Computed values

Compound & Space group & Case & Method & Remark & Result \\
\hline
2H-tungsten(IV) selenide & P6$_{3}$/mmc, no. 194 & substitutional Mg on the W site (Mg$_{\mathrm{W}}$) & r²SCAN+rVV10 with HSE06 band edges & - & trap level E$_{t}$ − E$_{v}$ (0/-1) 0.38 eV; trap depth E$_{c}$ − E$_{t}$ (0/-1) 1.12 eV; trap level E$_{t}$ − E$_{v}$ (-1/-2) 1.07 eV; trap depth E$_{c}$ − E$_{t}$ (-1/-2) 0.43 eV \\
As on S's site in free-standing monolayer 2H-WS2 & - & - & HSE06 & such values missed their lab check & trap level E$_{t}$ − E$_{v}$ (0/-1) 0.64 eV; trap depth E$_{c}$ − E$_{t}$ (0/-1) 1.73 eV; (0/-1) charge transition level relative to the vacuum level -5.48 eV \\
periclase (magnesia) & - & substitutional As on the Mg site (As$_{\mathrm{Mg}}$) & r²SCAN with HSE06 band edges & an unsure finite-size correction; the host's gap may be too narrow & trap level E$_{t}$ − E$_{v}$ (+3/+1) 2.44 eV; trap depth E$_{c}$ − E$_{t}$ (+3/+1) 4.10 eV; trap level E$_{t}$ − E$_{v}$ (-2/-3) 6.24 eV; trap depth E$_{c}$ − E$_{t}$ (-2/-3) 0.30 eV \\
4H-carborundum & P6$_{3}$mc, no. 186 & substitutional Li on the C site (Li$_{\mathrm{C}}$), at the 2a Wyckoff position with 4 Si nearest neighbours, average distance 1.89 Å & G0W0 from r²SCAN + r²SCAN relaxation energies & the host's gap may be too narrow; not converged with the cell's size; not checked against measurements & trap level E$_{t}$ − E$_{v}$ (+2/+1) 1.57 eV \\
monoclinic ZrO2 & P21/c & Os on Zr's site, net spin 2 μB at charge +2 and 3 μB at charge +1 & HISS & this method missed its lab check & trap level E$_{t}$ − E$_{v}$ (+2/+1) 1.58 eV; trap depth E$_{c}$ − E$_{t}$ (+2/+1) 4.55 eV \\
alpha-germanium monotelluride & - & substitutional Bi on the Te site (Bi$_{\mathrm{Te}}$) & HSE06 + a hydrogenic model with r²SCAN's band mass & spin-orbit coupling matters here, and is left out; this method missed its lab check & trap level E$_{t}$ − E$_{v}$ (0/-1) 0.00 eV; trap depth E$_{c}$ − E$_{t}$ (0/-1) 0.73 eV \\
Zn_Ge in free-standing puckered monolayer GeSe & - & - & HSE06 & the defect holds the carrier little better than the perfect sheet does; an unsure charge correction; a charge is only barely stable; such values missed their lab check & trap level E$_{t}$ − E$_{v}$ (-1/-2) 1.92 eV; trap depth E$_{c}$ − E$_{t}$ (-1/-2) -0.01 eV; (-1/-2) charge transition level relative to the vacuum level -3.20 eV \\
B20 ruthenium monosilicide & - & substitutional As on the Si site (As$_{\mathrm{Si}}$) & DD-RSH-CAM & an unsure finite-size correction; spin-orbit coupling matters here, and is left out; a less sure level; this method missed its lab check & trap level E$_{t}$ − E$_{v}$ (+1/0) 0.30 eV; trap depth E$_{c}$ − E$_{t}$ (+1/0) 0.16 eV \\
trigonal tellurium & P3$_{1}$21, no. 152 & substitutional Si dopant (Si$_{\mathrm{Te}}$) & r²SCAN+rVV10 with HSE06 band edges & an unsure finite-size correction; not converged with the cell's size; spin-orbit coupling matters here, and is left out; this method missed its lab check & trap level E$_{t}$ − E$_{v}$ (0/-2) 0.09 eV; trap depth E$_{c}$ − E$_{t}$ (0/-2) 0.52 eV \\
Co adatom on free-standing phosphorene & - & - & rev-vdW-DF2 & the same atoms are lower as another defect; such values missed their lab check & trap level E$_{t}$ − E$_{v}$ (+1/0) -0.17 eV; trap depth E$_{c}$ − E$_{t}$ (+1/0) 0.95 eV; (+1/0) charge transition level relative to the vacuum level -5.32 eV; trap level E$_{t}$ − E$_{v}$ (0/-1) 0.99 eV; trap depth E$_{c}$ − E$_{t}$ (0/-1) -0.21 eV; (0/-1) charge transition level relative to the vacuum level -4.16 eV \\
HfZrO$_{4}$ (hafnium zirconate) & Cmmm, no. 65 & substitutional Si on the O site (Si$_{\mathrm{O}}$), at the 4g position coordinated by 1 Hf and 2 Zr atoms, mean bond length 2.10 Å & r²SCAN with HSE06 band edges & an unsure finite-size correction; the host's gap may be too narrow & trap level E$_{t}$ − E$_{v}$ (+6/+4) 2.84 eV; trap depth E$_{c}$ − E$_{t}$ (+6/+4) 2.46 eV \\
free-standing 1T-ZrS$_{2}$ monolayer with C at the S site & - & - & rev-vdW-DF2 & the same atoms are lower as another defect; such values missed their lab check & trap level E$_{t}$ − E$_{v}$ (+2/0) 0.33 eV; trap depth E$_{c}$ − E$_{t}$ (+2/0) 0.80 eV; (+2/0) charge transition level relative to the vacuum level -6.26 eV; trap level E$_{t}$ − E$_{v}$ (0/-2) 0.74 eV; trap depth E$_{c}$ − E$_{t}$ (0/-2) 0.40 eV; (0/-2) charge transition level relative to the vacuum level -5.86 eV \\
alpha-stannous oxide & - & substitutional Ag on the Sn site (Ag$_{\mathrm{Sn}}$) & HSE06 + a hydrogenic model with r²SCAN's band mass & an unsure finite-size correction; less sure for a partly filled d or f shell; this method missed its lab check & trap level E$_{t}$ − E$_{v}$ (0/-1) 0.11 eV; trap depth E$_{c}$ − E$_{t}$ (0/-1) 0.23 eV \\
cubic diamond (carbon) & - & Au in an interstitial position (Au$_{\mathrm{i}}$) & r²SCAN with HSE06 band edges & a lower state may be missing; not converged with the cell's size; spin-orbit coupling matters here, and is left out; less sure for a partly filled d or f shell; the host's gap may be too narrow; the guest may have taken a host atom's site & trap level E$_{t}$ − E$_{v}$ (+1/-1) 3.35 eV; trap depth E$_{c}$ − E$_{t}$ (+1/-1) 1.95 eV \\
rhombohedral antimony tritelluride & R-3m, no. 166 & substitutional Sn on the Te site (Sn$_{\mathrm{Te}}$), 6c Wyckoff site, 3 Sb neighbors, mean distance 3.00 Å & HSE06 & an unsure finite-size correction; a lower state may be missing; spin-orbit coupling matters here, and is left out; may be too deep; this method missed its lab check & trap level E$_{t}$ − E$_{v}$ (-1/-2) 0.02 eV; trap depth E$_{c}$ − E$_{t}$ (-1/-2) 0.41 eV \\
hexagonal boron nitride & - & substitutional K on the B site (K$_{\mathrm{B}}$) & DD-RSH-CAM & - & trap level E$_{t}$ − E$_{v}$ (-1/-2) 4.11 eV; trap depth E$_{c}$ − E$_{t}$ (-1/-2) 2.62 eV \\